{"formula": "Ti4Mn3Fe", "sg": "I4/mmm, No. 139", "case": "I4/mmm order with 42% unlike pairs", "xc": "SCAN", "mean density of states in a window of roughly ±0.4 eV centred on EF [states/eV per atom]": 1.067}
{"formula": "LiCu3ZrTe4", "sg": "P-43m, No. 215", "case": "+3.6% shear strain between [001] and [110]", "xc": "HSE06", "mean nearest-neighbour (NN) spacing [Å]": 2.680, "minimum first-shell coordination distance d_min of Li [Å]": 2.678, "longest Li–neighbour distance in the first coordination sphere [Å]": 2.686}
{"formula": "Sr2LaWO6", "sg": "C2/m, No. 12", "case": "-0.5% biaxial strain in the (001) plane", "xc": "r²SCAN", "atomic volume [A^3/atom]": 15.0}
{"formula": "Si7GeSn6", "sg": "Imm2, No. 44", "xc": "GFN1-xTB (tight binding)", "atomic volume [A^3/atom]": 26.4}
{"formula": "aluminum diboride (AlB2)", "sg": "P6/mmm, No. 191", "case": "on the lattice of MgB2", "xc": "PBEsol", "mean nearest-neighbour (NN) spacing [Å]": 2.009, "mean distance between the aluminum site and the 12 closest atoms [Å]": 2.490}
{"formula": "Y3ScO6", "sg": "R-3, No. 148", "case": "+4.5% uniaxial strain along [0001], other dimensions held", "xc": "HSE06", "calculated bandgap energy [eV]": 5.89}
{"formula": "Ta2MnSe4", "sg": "C2/m, No. 12", "case": "spins parallel", "xc": "LDA", "highest spin moment of any atom [Bohr magnetons]": 3.824}
{"formula": "ordered ZrSnS2.5Se1.5", "sg": "P3m1, No. 156", "xc": "TM", "mh* (harmonic average over directions) [m₀]": 0.336}
{"formula": "NiPdCu4Zn6", "sg": "I4/mmm, No. 139", "xc": "HSE06", "heat of formation [eV/atom]": -0.22}
{"formula": "LiLa2FeO6", "sg": "R-3, No. 148", "case": "-0.75% uniaxial strain along [0001]", "xc": "PBEsol+DMFT", "remark": "not the ground state", "largest long-lived d-shell local moment in the paramagnetic state [Bohr magnetons]": 2.819, "largest unscreened (instantaneous) d-shell local moment [Bohr magnetons]": 3.087}
{"formula": "CaLu2O4", "sg": "Fd-3m, No. 227", "xc": "TPSS", "remark": "doubtful", "mh* (harmonic average over directions) [m₀]": 1.627}
{"formula": "Hf3Co", "sg": "Cmcm", "xc": "AM05", "calculated bandgap energy [eV]": 0.00}